Computed values

| compound | case | theory | remark | segregation energy from a substitutional site in bulk IrAl (negative if bound) (most stable site) [eV] |
|---|---|---|---|---|
| Zr substituting for Ir at the Σ5 (310)[001] symmetric tilt grain boundary in CsCl-type IrAl | one solute atom per 0.85 nm² | r2SCAN meta-GGA | not checked against measurements | -2.83 |